Calculated properties

compound & system & method & In-O Wiberg bond order (bond to the leaving group) & In-O Wiberg bond order (forming bond) \\
\hline
second transition state in the aqueous cleavage of the In-O bond of In(OH)2(H2O)-OIn(OH)2(H2O) (a cluster model of In2O3) by oxalic acid & 3 further explicit waters, etchant at 1 mol/L, a path on which the metal first binds the new group; at this point: In-O forms & ωB97M-V/SMD//B3LYP-D4 & 0.40 & 0.08 \\